Ga6AsP5 (C222) by PET-MAD-S 1.6 (machine-learned potential) -> lowest optical phonon at the zone centre (negative if imaginary) 88.22 cm⁻¹
La2PbSnO6 (R3, no. 146) by SevenNet-0 (machine-learned potential) -> lowest optical phonon at the zone centre (negative if imaginary) 68.89 cm⁻¹